Calculated properties

According to r2SCAN+rVV10, 8-formula-unit perovskite BaZrO3 supercell with 1 La_Ba and 1 K_Ba (most stable of the configurations tested, unstressed P-4m2 structure) (remark: not checked against measurements) has an effective coordination number of K of 10.7, a largest displacement of K from its ideal site of 0.00 Å, a mean bond length of La of 2.740 Å, a shortest bond of La of 2.664 Å, an effective coordination number of La of 10.1 and a largest displacement of La from its ideal site of 0.00 Å.